Calculated properties

Within r2SCAN, Hf<sub>4</sub>InGaN<sub>2</sub> (#187) is found to have an average DOS within approximately ±0.2 eV of the Fermi level of 0.288 states/eV per atom.

Within r2SCAN+rVV10, NiAgIn<sub>4</sub> (#123) is found to have an average DOS within approximately ±0.2 eV of the Fermi level of 0.344 states/eV per atom.

Within r2SCAN, Cs<sub>2</sub>TaCl<sub>6</sub> (#164) is found to have an average DOS within approximately ±0.2 eV of the Fermi level of 1.203 states/eV per atom.

Within PBEsol, Ca<sub>2</sub>VO<sub>4</sub> (#139) is found to have an average DOS within approximately ±0.2 eV of the Fermi level of 0.309 states/eV per atom, a spin polarization near E<sub>F</sub> of 81.32 % and a highest spin moment of any atom of 0.567 μ_B.

Ga<sub>4</sub>SSe<sub>3</sub>Te<sub>2</sub> (#160) was studied in r2SCAN+rVV10, where its average DOS within approximately ±0.2 eV of the Fermi level equals 0.246 states/eV per atom.

Within r2SCAN, MgLaNi4 (F-43m) (+3% biaxial strain in the (001) plane, other dimensions held) is found to have an average DOS within approximately ±0.2 eV of the Fermi level of 0.924 states/eV per atom, a strain energy of 19.09 meV per atom and a half-trace of the in-plane stress tensor (compression negative) of 6.764 GPa.

Within r2SCAN, L12-ordered Au<sub>3</sub>Cu (+2% equibiaxial strain in (110)) (remark: doubtful) is found to have an average DOS within approximately ±0.2 eV of the Fermi level of 0.316 states/eV per atom and a mean Fermi velocity ⟨v<sub>F</sub>⟩ of 9.140 10⁵ m/s.

Ti<sub>3</sub>C<sub>2</sub>N (#71) (P = 9 GPa) was studied in r2SCAN, where its average DOS within approximately ±0.2 eV of the Fermi level equals 0.240 states/eV per atom.

Within SG4, PdAuCu3 (C2/c) (+1.5% shear strain between [010] and [100]) is found to have an average DOS within approximately ±0.2 eV of the Fermi level of 0.314 states/eV per atom.

Within PBEsol, 1T-zirconium ditelluride (#164) (+2.4% shear, axes [11-20] and [1-100]) is found to have an average DOS within approximately ±0.2 eV of the Fermi level of 0.321 states/eV per atom and a mean Fermi velocity ⟨v<sub>F</sub>⟩ of 4.612 10⁵ m/s.

Fe<sub>4</sub>AlSi<sub>3</sub> (#123) ((100) in-plane biaxial strain of -2.4%, no out-of-plane cell relaxation) was studied in r2SCAN, where its average DOS within approximately ±0.2 eV of the Fermi level equals 0.323 states/eV per atom, its strain energy equals 25.84 meV per atom and its half-trace of the in-plane stress tensor (compression negative) equals -17.48 GPa.

Mg2Hg3S2Te3 (Imm2) (at 6 GPa) was studied in GAM, where its average DOS within approximately ±0.2 eV of the Fermi level equals 0.295 states/eV per atom.